First-principles data

r2SCAN shifted to the HSE06 gap gives KVO2(SeO4)·H2O in P2_1/c a nb(589 nm) of 1.74, a refractive index at 589 nm for light polarized along a of 1.78 and an index of refraction at 589 nm for light polarized perpendicular to the ab-plane of 1.95. r2SCAN+rVV10 shifted to the HSE06 gap predicts that Tl4BiF7 in C2/m has a nb(589 nm) of 1.95, an index of refraction at 589 nm for light polarized perpendicular to the ab-plane of 2.00 and a refractive index at 589 nm for light polarized along a of 2.11. r2SCAN+U shifted to the HSE06 gap gives FeAsO4 (ferric arsenate) in I-4 a refractive index for 589 nm light polarised normal to the c axis of 1.70 and a refractive index for 589 nm light polarised parallel to the c-axis of 1.68. r2SCAN+rVV10 shifted to the HSE06 gap predicts that K4OI2 in I4/mmm has a refractive index for 589 nm light polarised normal to the c axis of 1.74 and a refractive index for 589 nm light polarised parallel to the c-axis of 1.76. r2SCAN+rVV10 shifted to the HSE06 gap gives RbHf2Br9 in P2/c a nb(589 nm) of 2.02, a RI at 589 nm (vibration direction 45° from a) of 2.03 and a refractive index at 589 nm at 23° to the c axis of 2.04. r2SCAN shifted to the HSE06 gap predicts that Cu2ZnTeO6 in C2/c has a nb(589 nm) of 2.01, a refractive index at 589 nm at 32° to the c axis of 2.20 and a RI at 589 nm (vibration direction 47° from a) of 2.27. r2SCAN+U+rVV10 shifted to the HSE06 gap gives Cs2CrBr2Cl2 in Cmce a refractive index at 589 nm for light polarized along a of 1.76, a nb(589 nm) of 1.85 and a refractive index for 589 nm light polarised parallel to the c-axis of 1.85. r2SCAN+rVV10 shifted to the HSE06 gap gives Ca2CdSbP in Cmc2_1 a refractive index at 589 nm for light polarized along a of 3.68, a nb(589 nm) of 3.94 and a refractive index for 589 nm light polarised parallel to the c-axis of 3.57. r2SCAN+rVV10 shifted to the HSE06 gap predicts that NaSbF4 (sodium tetrafluoroantimonate) in P2_1/c has a RI at 589 nm (vibration direction 47° from a) of 1.57, a refractive index at 589 nm at 39° to the c axis of 1.64 and a nb(589 nm) of 1.66. r2SCAN shifted to the HSE06 gap + SOC gives WMo2Te6 in P3m1 a refractive index for 589 nm light polarised normal to the c axis of 4.87 and a refractive index for 589 nm light polarised parallel to the c-axis of 3.77. r2SCAN+U+rVV10 shifted to the HSE06 gap predicts that NH4V(HPO3)2 in Cmc2_1 has a refractive index at 589 nm for light polarized along a of 1.73, a nb(589 nm) of 1.68 and a refractive index for 589 nm light polarised parallel to the c-axis of 1.64. r2SCAN+rVV10 shifted to the HSE06 gap predicts that PaSnBr6 in C2/m has a nb(589 nm) of 1.93, a refractive index at 589 nm at 7° to the c axis of 2.04 and a refractive index at 589 nm nearly normal to the bc plane of 2.05. r2SCAN+rVV10 shifted to the HSE06 gap predicts that Bi3PS3 in P2_1/m has a nb(589 nm) of 5.01, a refractive index at 589 nm nearly normal to the bc plane of 5.40 and a refractive index at 589 nm at 5° to the c axis of 5.00. r2SCAN shifted to the HSE06 gap predicts that Ca2V2O7 in C2/m has a RI at 589 nm (vibration direction 20° from a) of 1.92, a nb(589 nm) of 1.99 and a refractive index at 589 nm at 32° to the c axis of 2.01. r2SCAN shifted to the HSE06 gap gives TlCuMnS2 in I-4m2 a refractive index for 589 nm light polarised normal to the c axis of 3.37 and a refractive index for 589 nm light polarised parallel to the c-axis of 3.15. r2SCAN+rVV10 shifted to the HSE06 gap gives Tl4S3 in P2_1/c a nb(589 nm) of 3.74, a RI at 589 nm (vibration direction 48° from a) of 3.65 and a refractive index at 589 nm at 34° to the c axis of 3.98.